Relaxed structures from a DFT study of one impact of a neutral 50 eV Ar atom on bare Si0.5Ge0.5(100), with buckled dimers (p(2×2)); incident along the normal, aimed at a point 0.1 Å from the middle of the widest gap between the top atoms, on a line that passes 0.51 Å from Ge 2.9 Å below the top and 1.52 Å from Ge 4.3 Å below the top

They can include metastable forms, forms that only their symmetry keeps from distorting, and reference structures, such as a clean host or a free molecule. Many lattices were held, and may come from another functional. Learned potentials proposed many of the starting structures, and made any amorphous part.

A slab after an impact (56 Ge, 32 H and 56 Si atoms), relaxed in r2SCAN with the first 64 atoms held:
144
Lattice="11.0667 11.0667 0 -11.0667 11.0667 0 0 0 23.5" pbc="T T F"
H -0.809 1.954 2.036
H 0.807 3.582 2.037
H -3.584 4.721 2.046
H 1.93 4.685 2.029
H -1.934 6.326 2.044
H 3.584 6.371 2
H -6.343 7.488 2.036
H -0.83 7.505 2.044
H 4.724 7.489 2.036
H -4.725 9.119 2.042
H 0.831 9.102 2.049
H 6.342 9.119 2.042
H -9.139 10.234 2.016
H -3.599 10.225 2.018
H 1.928 10.234 2.016
H 7.467 10.225 2.018
H -7.469 11.909 2.015
H -1.946 11.907 2.006
H 3.598 11.909 2.015
H 9.121 11.907 2.006
H -6.363 12.983 2.021
H -0.809 13.021 2.036
H 4.704 12.983 2.021
H 0.807 14.649 2.037
H -4.695 14.666 2.016
H 6.372 14.666 2.016
H -3.584 15.788 2.046
H 1.93 15.752 2.029
H -1.934 17.393 2.044
H 3.584 17.437 2
H -0.83 18.571 2.044
H 0.831 20.168 2.049
Si 0 2.767 2.959
Si -2.767 5.533 2.959
Ge 2.767 5.533 2.959
Si -5.533 8.3 2.959
Si 0 8.3 2.959
Si 5.533 8.3 2.959
Ge -8.3 11.067 2.959
Ge -2.767 11.067 2.959
Ge 2.767 11.067 2.959
Ge 8.3 11.067 2.959
Ge -5.533 13.833 2.959
Si 0 13.833 2.959
Ge 5.533 13.833 2.959
Si -2.767 16.6 2.959
Ge 2.767 16.6 2.959
Si 0 19.367 2.959
Si 1.383 1.383 4.343
Ge -1.383 4.15 4.343
Si 4.15 4.15 4.343
Si -4.15 6.917 4.343
Si 1.383 6.917 4.343
Si 6.917 6.917 4.343
Ge -6.917 9.683 4.343
Ge -1.383 9.683 4.343
Ge 4.15 9.683 4.343
Ge 9.683 9.683 4.343
Ge -4.15 12.45 4.343
Si 1.383 12.45 4.343
Ge 6.917 12.45 4.343
Ge -1.383 15.217 4.343
Si 4.15 15.217 4.343
Si 1.383 17.983 4.343
Si -1.334 1.444 4.67
Si 2.559 2.989 5.622
Si 0.262 5.326 5.647
Ge -5.533 5.534 5.73
Ge 5.512 5.525 5.75
Si -2.755 8.259 5.68
Si 8.244 8.307 5.706
Si 5.533 11.047 5.738
Si -5.575 11.115 5.715
Si 2.721 13.879 5.671
Si 0.048 16.58 5.688
Ge 2.75 8.252 5.772
Ge 0.013 11.092 5.77
Ge -2.735 13.801 5.801
Ge 2.766 19.334 5.759
Ge -10.926 11.015 5.912
Ge -2.819 2.856 5.964
Ge -1.263 6.763 6.964
Ge 4.09 12.454 7.003
Ge -7.096 12.599 7.025
Ge -1.423 17.942 6.969
Si 1.4 9.677 7.082
Si -4.149 15.209 7.077
Si 1.358 15.205 7.122
Ge -6.897 6.902 7.246
Ge -4.164 9.684 7.158
Ge 6.886 9.671 7.192
Si -1.332 12.451 7.226
Si -4.227 4.266 7.261
Ge 4.019 6.763 7.286
Si -9.568 9.587 7.257
Si -1.162 1.551 7.413
Si -2.812 16.602 8.344
Si -2.712 5.577 8.425
Ge 0.013 8.26 8.393
Si 2.756 11.038 8.384
Ge -5.554 13.867 8.449
Ge -0.078 19.322 8.438
Si -8.296 11.116 8.466
Ge 5.479 13.811 8.474
Si -5.513 8.313 8.628
Ge -2.7 11.039 8.625
Si 0.049 13.831 8.562
Ge 2.715 16.546 8.627
Si 5.482 8.242 8.669
Ge 8.366 11.101 8.71
Si 0.312 3.042 8.793
Ge 2.492 5.252 8.804
Ge -1.465 15.261 9.832
Si -4.024 17.96 9.85
Si -3.998 6.952 9.865
Si -1.372 9.509 9.931
Si -6.977 9.734 9.859
Si 4.027 9.701 9.865
Si 1.511 12.43 9.851
Ge -1.447 4.227 9.994
Si -9.526 12.45 10.005
Ge -4.072 12.564 9.988
Ge 1.432 18.113 10.045
Si -1.378 20.608 9.993
Ge 1.386 7.038 10.093
Ge 6.947 12.599 10.079
Ge 4.079 15.097 10.077
Ge -6.947 15.061 10.172
Si 0.687 10.382 10.549
Si -4.852 4.905 10.567
Si -10.381 10.388 10.59
Si -6.168 11.741 10.627
Si 4.818 11.74 10.609
Si -4.801 15.914 10.617
Si -0.714 17.367 10.599
Si -0.768 6.376 10.748
Ge -2.434 7.951 11.524
Ge -8.678 8.886 11.458
Ge 2.362 8.888 11.512
Ge 3.146 13.259 11.538
Ge -3.14 14.349 11.509
Ge -2.395 18.9 11.474
Ge -3.251 3.363 11.571
Ge -7.807 13.207 11.638
